DFT results

## Pt5RuTi2 (space group Pbam, no. 55), neutral titanium antisite on the platinum site (TiPt) (site 3 of 3), 32-atom supercell
DFT-r2SCAN results
density of states N(E) averaged over approximately EF ± 0.4 eV: 0.501 states/eV per atom

## RuNb4 (space group C2/m, no. 12)
DFT-r2SCAN results
cell length a: 13.11 Å
b lattice parameter: 4.497 Å
unit-cell parameter c: 2.913 Å
D_calc: 9.232 g/cc
nearest-neighbor distance averaged over all atoms: 2.715 Å
β (conventional cell): 98.04 deg

## HfPtPd2, (100) film, about 10 Å thick ({110} on the underlying tetragonal axes)
DFT-PBEsol results
cell length a: 3.954 Å
b lattice parameter: 8.038 Å
nearest-neighbor distance averaged over all atoms: 2.722 Å
distance between the outermost atomic planes: 7.857 Å

## Ga6Te4SeS (space group Cm, no. 8), 2D form, layer count 1
r2SCAN+D3(BJ) results
remark: doubtful
IP: 5.52 eV

## La2InGa (space group P4/mmm), (110) surface, 8.0 Å film
DFT-HSE06 results
calculated bandgap: 0.00 eV

## LuScV2O8 (space group I-4)
DFT-r2SCAN results
remark: doubtful
harmonic mean of the directional hole effective masses: 1.965 m_e

## ZrCo4Au (space group F-43m), neutral Au vacancy, 24-atom cell
WC results
density of states N(E) averaged over approximately EF ± 0.4 eV: 1.286 states/eV per atom
spin polarization near the Fermi level: -64.92 %
largest on-site spin moment: 1.360 μB

## Nb2Ru3Ni3Al4 (space group P1), neutral Nb-on-Ru antisite (site 1 of 3), 36-atom cell
r2SCAN+rVV10 results
density of states N(E) averaged over approximately EF ± 0.4 eV: 0.479 states/eV per atom

## nickel selenite (NiSeO3) (space group Pnma, no. 62), (100)-oriented surface, slab thickness = 5.8 Å
DFT-r2SCAN results
remark: not the ground state
magnetic moment per atom: 0.40 μB per atom

## V3Ag2S6Se (10-10) surface (space group P-62m, no. 189), slab thickness = 14.1 Å
DFT-r2SCAN results
specific surface energy: 0.98 J/m2

## CoPd3Ni4 (space group I4/mmm), (100) surface, 9.2 Å film
SOGGA results
magnetic moment per atom: 0.75 μB per atom

## InMoO4 (space group P2_1/c, no. 14)
r2SCANh results
remark: doubtful
calculated largest energy gap near the Fermi level: 1.696 eV

## PbTlBr3 (space group Cmcm, no. 63)
DFT (LDA) results
harmonic mean of the directional hole effective masses: 0.760 m_e

## RaI4 (space group P-1, no. 2)
PET-MAD-S 1.6 (machine-learned potential) results
Hill shear modulus: 5.97 GPa
isotropic Young's modulus in the Voigt–Reuss–Hill (VRH) scheme: 15.50 GPa
Hill-averaged Poisson ratio: 0.298
polycrystalline P-wave velocity: 1.947 km s⁻¹
polycrystalline shear wave velocity: 1.044 km s⁻¹
elastic Debye temperature θD: 97.97 K

## PtSi3P2 (space group P1, no. 1), gallium at the silicon position (GaSi) (site 3 of 6), 1/24 substitution
DFT-HSE06 results
calculated largest energy gap near the Fermi level: 0.835 eV
calculated energy separation between the highest filled and lowest empty states: 0.000 eV

## AlLa2Si (010) surface (space group Amm2, no. 38), slab thickness = 11.2 Å
DFT-r2SCAN results
nearest-neighbor distance averaged over all atoms: 2.852 Å
slab thickness d between the centres of the outermost atoms: 9.123 Å
smallest interatomic separation: 2.510 Å

## Cu3AsS4 (space group Pmn21), Te substituting for Cu (site 2 of 2), 1 in 12
DFT-PBEsol results
ΔE_sub: 2.35 eV

## Pt2HfS3Se3 (space group Cm, no. 8), 2D form, number of layers: 3
rVV10 results
remark: doubtful
electron affinity: 5.38 eV

## Ti3TaGa2N2 (space group P3m1), Sn substituting for Ti (site 2 of 3), 1 in 12
DFT-PBEsol results
density of states N(E) averaged over approximately EF ± 0.4 eV: 0.443 states/eV per atom

## ZrYHCl (11-20) surface (space group R3m, no. 160), slab thickness = 5.3 Å
DFT-r2SCAN results
vacuum work function: 2.94 eV

## Cd5Zn3S7Se (space group P3m1), I substituting for S (site 5 of 7), 1 in 21
DFT-r2SCAN results
cell length a: 4.078 Å
unit-cell parameter c: 26.94 Å
average distance from the dopant site to its 4 nearest neighbors: 2.943 Å
change in average atomic volume: 3.039 %

## AgBaSi (001) surface (space group P2_13, no. 198), slab thickness = 6.8 Å
TASK results
remark: doubtful
density of states N(E) averaged over approximately EF ± 0.2 eV: 0.376 states/eV per atom

## Ba3FeTa2O9 (space group P-3m1)
DFT-PBEsol results
density of states N(E) averaged over approximately EF ± 0.4 eV: 0.198 states/eV per atom
spin polarization near the Fermi level: -99.96 %
Hill shear modulus: 78.64 GPa
isotropic Young's modulus in the Voigt–Reuss–Hill (VRH) scheme: 202.0 GPa
c11: 268.1 GPa
c12: 103.3 GPa

## Zn5Co2La (010) surface (space group Immm, no. 71), slab thickness = 10.8 Å
DFT (LDA) results
vacuum work function: 4.23 eV

## Y6CSe3S2 (space group C2/m)
PET-MAD-S 1.6 (machine-learned potential) results
remark: without LO-TO splitting
highest-frequency Γ mode without LO–TO splitting: 397 cm-1

## Sc2C (space group R-3m), neutral Sc interstitial, 36-atom cell
DFT-PBEsol results
density of states N(E) averaged over approximately EF ± 0.4 eV: 0.755 states/eV per atom

## NbLaBa2O6 (space group I4/m, no. 87), neutral lanthanum monovacancy (VLa), 40-atom supercell
DD-RSH-CAM results
remark: doubtful
calculated largest energy gap near the Fermi level: 2.001 eV

## NiCrP (010) surface (space group Pnma, no. 62), slab thickness = 7.0 Å
DFT-PBEsol results
remark: not the ground state
density of states N(E) averaged over approximately EF ± 0.2 eV: 0.780 states/eV per atom
spin polarization near the Fermi level: 15.17 %
largest on-site spin moment: 2.851 μB

## Ni2HfB2 (100) surface (space group I4/mmm, no. 139), slab thickness = 10.2 Å
DFT-PBEsol results
specific surface energy: 3.38 J/m2

## Sc4InAlN6 (space group Pm), neutral Sc vacancy (site 1 of 4), 24-atom cell, from the pure elements
DFT-HSE06 results
remark: doubtful: it includes the strain energy of another functional's geometry
formation energy: 11.03 eV

## Ni3PtCo2 (space group C2/m, no. 12), neutral cobalt monovacancy (VCo) (next to 6 Co and 6 Ni), 36-atom supercell
DFT-r2SCAN results
density of states N(E) averaged over approximately EF ± 0.4 eV: 0.986 states/eV per atom
spin polarization near the Fermi level: -70.49 %
total magnetic moment per cell: 36.21 μB
largest on-site spin moment: 2.015 μB

## strontium nickelate (SrNiO3) (space group P6_3mc, no. 186), (10-10)-oriented surface, slab thickness = 18.5 Å
SOGGA results
remark: doubtful: it includes the strain energy of another functional's geometry
specific surface energy: 0.65 J/m2